DFT results

Crystal; Space group; Theory; Formation energy [eV per atom]
CuAlO2; Pna21; r²SCAN; -2.09